DFT results

| Compound | Symmetry | System | Functional | Remark | Result |
|---|---|---|---|---|---|
| fluorosilicate glass (SiOF) with 7% F (modelled as Si36F8O68) | - | one H2 molecule, at one cell's lowest site, centred 3.13 Å from the nearest atom of the undisturbed glass, closest contact H to O 2.97 Å, at rest | r2SCAN+rVV10 | the glass is a bond-switching model | harmonic vibrational frequency of the guest's highest mode with the glass atoms frozen 4360 cm^-1; rigid-host harmonic frequency ω of guest mode 2 (in descending order of frequency) 220 cm^-1; harmonic vibrational frequency of the guest's 3rd highest mode with the glass atoms frozen 210 cm^-1; 4th highest harmonic frequency from the guest-only partial Hessian 170 cm^-1; 5th highest harmonic frequency from the guest-only partial Hessian 140 cm^-1 |
| monoclinic HfO2 | P21/c | interstitial Mo, charge -3, spin 1/2, about C1 symmetry, nucleus: O with 3 Hf at 2.05 to 2.10 Å, 2.97 Å from the atom with the most spin | hybrid DFT (HSE06) | this charge is never the stable one | smallest-magnitude principal value of the ¹⁷O hyperfine tensor -26.4 MHz; intermediate-magnitude principal value of the ¹⁷O hyperfine tensor -26.6 MHz; principal component of A(¹⁷O) with the largest absolute value -47.0 MHz; core-polarisation term of the isotropic ¹⁷O HFCC 5.17 MHz |
| slab model of the monoclinic HfO2 (-111) surface (P21/c, free-standing, 6 cation layers) | - | bare, doped with 1 Ta for Hf and 1 N for O per 44 Å² cell, dopants in the second cation layer | r2SCAN+rVV10 | not checked against measurements; the k-mesh can miss a band edge | IP (surface near the dopants) 6.88 eV; IE (face away from the dopants) 6.74 eV; surface electron affinity on the side of the slab closer to the dopants 2.97 eV; EA (far face) 2.83 eV; theoretical band-gap energy (counting any surface states) 3.91 eV |
| gallium arsenide (GaAs) | F-43m, cubic | ordered alloy with boron at a site fraction x = 1/8 on the gallium sublattice, cell formula Ga7BAs8, SG F-43m, charge 0, tensile axis [111], other σ_ij = 0 | DFT (PBEsol) | - | σ_true at 1% tensile strain 1.38 GPa; σ_true at 2.5% tensile strain 3.35 GPa; σ_true at 5% tensile strain 6.39 GPa; σ_true at 7.5% tensile strain 8.94 GPa; σ_true at 8.8% tensile strain 9.88 GPa; σ_true at 10% tensile strain 10.5 GPa |
| gas-phase dissociative ionization e⁻ + InMe3 → InMe2 + CH3⁺ + 2 e⁻ | - | - | ωB97M-V//ωB97X-D3(BJ) | not checked against measurements | thermochemical threshold at 0 K 12.47 eV |
| MgCl2(10-14) facet | - | reaction Mg(acac)2* → Mg vacancy + Mg(acac)2(g) at a top Mg atom (originally bonded to 5 Cl), cell area 1.56 nm² | r2SCAN+rVV10 | not checked against measurements | desorption energy of the volatile etch product 2.60 eV |
| As substituting for Si at the coincidence interface of B20 CoSi(001) with Ta-terminated WC-type TaN(0001) | - | areal solute density 1/1.54 nm⁻², commensurate 8:21 surface cells, θ = 0°, ε(TaN) = -0.5%, -1.5% | RPBE | not checked against measurements; an idealized interface, with no sites tried inside the TaN; the interface was relaxed in a higher electronic state | minimum segregation energy over all sites, relative to a substitutional site in bulk CoSi (negative if bound) -0.61 eV |
| cubic ruthenium aluminide (RuAl) | Pm-3m, cubic | antisite mixing between the sublattices, S_LRO = 0.75, versus 1 for the ordered crystal and 0 for random site occupancy, static ions, orientational average | PBEsol + Kubo-Greenwood | not checked against measurements; run without spin, though such a defect may be magnetic | residual (zero-temperature) resistivity 158 μΩ·cm |
| clean (001) surface of germanium with 2×1 periodicity | - | reaction Si3H8(g) → SiH(SiH3)2* + H* (dissociative adsorption) at the two atoms of one dimer (bare Ge and bare Ge), surface supercell of 2.56 nm² | HSE06-D3(BJ)//r2SCAN+rVV10 | r2SCAN+rVV10 missed its lab check on barriers | forward reaction barrier from the adsorbed state 0.64 eV; apparent activation energy (TS relative to the separated reactants) -0.42 eV; reverse activation energy 1.89 eV; energetic span δE, max(E_j − E_i) with state j after state i 0.64 eV |
| antipolar orthorhombic (Pbca) HfO2 doped with 18.8 cat.% In, charge-compensated by oxygen vacancies on 4.69% of the O sites | - | zero external stress, random alloy modelled by one Hf26In6O61 SQS | r2SCAN+rVV10 | not checked against measurements | theoretical band-gap energy (counting any defect levels) 3.45 eV |
| bulk NiCl2 | R-3m | etch reaction NiCl2(s) + 2 Hhfac(g) → Ni(hfac)2(g) + 2 HCl(g) | r2SCAN+rVV10 | a structure isn't fully relaxed; another spin state is close in energy | overall reaction energy per removed atom 1.68 eV |
| AlMe2Cl adsorbed on GaN(10-10), with one NH2 on each top Ga and one H on each top N | - | coverage 1.01 per nm², intact | r2SCAN+rVV10 | not checked against measurements; counts from the monomer, though the vapour can be largely dimers | E_ads (negative for stable adsorption) -1.99 eV |